Computed values

LDA on r²SCAN+rVV10 geometries predicts that an unsupported (010) nanosheet comprising 6 cationic layers of orthorhombic Pca21-HfO2 (polar axis c, 2×1 cell, bare, doped with 1 Al for Hf and 1 interstitial H per 53 Å² cell, dopants in the middle layers) (remark: not checked against measurements; its sign can depend on which middle layer the dopants took) has a change on doping in the vacuum-level step (face with the higher vacuum level before doping minus face with the lower vacuum level before doping) of -0.48 eV. PBEsol on r²SCAN+rVV10 geometries gives a free-standing (111) film of 6 cation layers cut from polar orthorhombic (Pca21) ZrO2 (polar axis c, with 1 × (OH⁻ added on the positive face and H⁺ added on the negative face), doped with 1 Si for Zr per 46 Å² cell, dopants in the middle layers) (remark: not checked against measurements; sensitive to the arrangement of H; its sign can depend on which middle layer the dopants took) a change on doping in the vacuum-level step (polarization's positive face minus polarization's negative face) of 0.31 eV. LDA on r²SCAN+rVV10 geometries predicts that a freestanding (101)-oriented tetragonal ZrO2 (P42/nmc) thin film with a thickness of 6 cation layers (indexed on a 3.6 × 3.6 × 5.2 Å cell, with 2 H2O taken up on each face, doped with 2 N for O and 1 O vacancy per 45 Å² cell, dopants in the outermost cation layer) (remark: not checked against measurements; sensitive to the arrangement of H) has a change on doping in the vacuum-level step (face near the dopants minus far face) of -0.28 eV. LDA on r²SCAN+rVV10 geometries predicts that a freestanding (101)-oriented tetragonal Hf0.5Zr0.5O2 (P42/nmc) thin film with a thickness of 6 cation layers (indexed on a 3.6 × 3.6 × 5.2 Å cell, Hf and Zr in alternate planes, with 2 H2O taken up on each face, doped with 1 Ti for Hf per 45 Å² cell, dopants in the middle layers) (remark: not checked against measurements; the doped film is only metastable; sensitive to the arrangement of H; its sign can depend on which middle layer the dopants took) has a change on doping in the vacuum-level step (face with the higher vacuum level before doping minus face with the lower vacuum level before doping) of -0.02 eV. LDA on r²SCAN+rVV10 geometries predicts that an unsupported (001) nanosheet comprising 6 cationic layers of orthorhombic Pca21-ZrO2 (polar axis c, 1×2 cell, with 2 × (OH⁻ added on the positive face and H⁺ added on the negative face), doped with 1 Ba for Zr and 1 O vacancy per 53 Å² cell, dopants in the outermost cation layer at the polarization's negative face) (remark: not checked against measurements; includes a lasting rearrangement of the host; sensitive to the arrangement of H) has a change on doping in the vacuum-level step (polarization's positive face minus polarization's negative face) of -0.58 eV. r²SCAN on r²SCAN+rVV10 geometries gives a free-standing Hf0.5Zr0.5O2 slab (parent phase: monoclinic P21/c, orientation: (-111), cation layers: 6) (Hf and Zr in alternate planes, with 2 H2O taken up on each face, doped with 2 Gd for Hf and 1 O vacancy per 44 Å² cell, dopants in the middle layers) (remark: not checked against measurements; sensitive to the arrangement of H; its sign can depend on which middle layer the dopants took) a change on doping in the vacuum-level step (face with the higher vacuum level before doping minus face with the lower vacuum level before doping) of 0.46 eV. r²SCAN on r²SCAN+rVV10 geometries gives a freestanding (101)-oriented tetragonal ZrO2 (P42/nmc) thin film with a thickness of 6 cation layers (indexed on a 3.6 × 3.6 × 5.2 Å cell, with 2 H2O taken up on each face, doped with 2 Gd for Zr and 1 O vacancy per 45 Å² cell, dopants in the second cation layer) (remark: not checked against measurements; includes a lasting rearrangement of the host; sensitive to the arrangement of H) a change on doping in the vacuum-level step (face near the dopants minus far face) of -0.76 eV. r²SCAN+rVV10 gives a free-standing (0001) film of 7 cation layers cut from wurtzite (P63mc) ZnO (2×2 cell, with 2 × (OH⁻ added on the positive face and H⁺ added on the negative face), doped with 1 Mg for Zn per 36 Å² cell, dopants in the outermost cation layer at the polarization's positive face) (remark: not checked against measurements; sensitive to the arrangement of H) a change on doping in the vacuum-level step (polarization's positive face minus polarization's negative face) of -0.12 eV. r²SCAN on r²SCAN+rVV10 geometries gives an unsupported (001) nanosheet comprising 6 cationic layers of orthorhombic Pca21-Hf0.5Zr0.5O2 (polar axis c, Hf and Zr in alternate planes, 1×2 cell, with 2 × (OH⁻ added on the positive face and H⁺ added on the negative face), doped with 2 Ga for Hf and 1 O vacancy per 53 Å² cell, dopants in the outermost cation layer at the polarization's negative face) (remark: not checked against measurements; includes a lasting rearrangement of the host; sensitive to the arrangement of H) a change on doping in the vacuum-level step (polarization's positive face minus polarization's negative face) of 0.02 eV. LDA on r²SCAN+rVV10 geometries gives an unsupported (001) nanosheet comprising 6 cationic layers of orthorhombic Pca21-Hf0.5Zr0.5O2 (polar axis c, Hf and Zr in alternate planes, 1×2 cell, with 2 × (OH⁻ added on the positive face and H⁺ added on the negative face), doped with 1 Y for Hf and 1 interstitial H per 53 Å² cell, dopants in the middle layers) (remark: not checked against measurements; sensitive to the arrangement of H; its sign can depend on which middle layer the dopants took) a change on doping in the vacuum-level step (polarization's positive face minus polarization's negative face) of 0.20 eV. LDA on r²SCAN+rVV10 geometries predicts that a free-standing (001) film of 6 cation layers cut from polar orthorhombic (Pca21) Hf0.5Zr0.5O2 (polar axis c, Hf and Zr in alternate planes, 1×2 cell, with 2 × (OH⁻ added on the positive face and H⁺ added on the negative face), doped with 2 Sm for Hf and 1 O vacancy per 53 Å² cell, dopants in the outermost cation layer at the polarization's negative face) (remark: not checked against measurements; includes a lasting rearrangement of the host; sensitive to the arrangement of H) has a change on doping in the vacuum-level step (polarization's positive face minus polarization's negative face) of -0.73 eV. r²SCAN+rVV10 predicts that an unsupported (111) nanosheet comprising 6 cationic layers of orthorhombic Pca21-HfO2 (polar axis c, 1×2 cell, with 2 × (OH⁻ added on the positive face and H⁺ added on the negative face), doped with 2 La for Hf and 1 O vacancy per 90 Å² cell, dopants in the outermost cation layer at the polarization's negative face) (remark: not checked against measurements; includes a lasting rearrangement of the host; sensitive to the arrangement of H) has a change on doping in the vacuum-level step (polarization's positive face minus polarization's negative face) of 0.60 eV. r²SCAN+rVV10 gives a substrate-free film of 7 cation layers cut parallel to (0001) from a wurtzite-type AlN crystal (P63mc) (2×2 cell, with 3 × (OH⁻ added on the positive face and H⁺ added on the negative face), doped with 1 In for Al per 33 Å² cell, dopants in the middle layers) (remark: not checked against measurements; sensitive to the arrangement of H; its sign can depend on which middle layer the dopants took) a change on doping in the vacuum-level step (polarization's positive face minus polarization's negative face) of -0.24 eV. LDA on r²SCAN+rVV10 geometries predicts that an unsupported (001) nanosheet comprising 6 cationic layers of orthorhombic Pca21-ZrO2 (polar axis c, 1×2 cell, with 2 × (OH⁻ added on the positive face and H⁺ added on the negative face), doped with 2 Sm for Zr and 1 O vacancy per 53 Å² cell, dopants in the outermost cation layer at the polarization's negative face) (remark: not checked against measurements; sensitive to the arrangement of H) has a change on doping in the vacuum-level step (polarization's positive face minus polarization's negative face) of -0.13 eV. LDA on r²SCAN+rVV10 geometries gives an unsupported (111) nanosheet comprising 6 cationic layers of orthorhombic Pca21-ZrO2 (polar axis c, with 1 × (OH⁻ added on the positive face and H⁺ added on the negative face), doped with 1 La for Zr and 1 interstitial H per 46 Å² cell, dopants in the outermost cation layer at the polarization's positive face) (remark: not checked against measurements; sensitive to the arrangement of H) a change on doping in the vacuum-level step (polarization's positive face minus polarization's negative face) of -0.64 eV.